Computed values

We ran rev-vdW-DF2 on r2SCAN+rVV10 geometries on the reaction Si-O + HBr → Si-Br + H-O of one molecule with one Si-O bond in Si42C10O64 model of amorphous silicon oxycarbide containing 9 at.% carbon and no hydrogen (lowest value found among bonds of this type) (remark: barely checked against measurements; the glass is a bond-switching model; probably about 0.2 eV too low, to judge by coupled cluster on molecules) and found that its ΔE‡ (relative to the separated gas molecule and glass) is -0.01 eV.
We ran optB88-vdW//rev-vdW-DF2 on the reaction Hf(NH2)CpCl2* → HfCp(NH)Cl2* + H* on Hf/N-terminated HfN(100) (remark: the same calculation in rev-vdW-DF2 missed its lab check; the barrier may be too low, as DFT didn't follow the whole path) and found that its activation energy (E_a) relative to the adsorbed reactant state is 1.31 eV.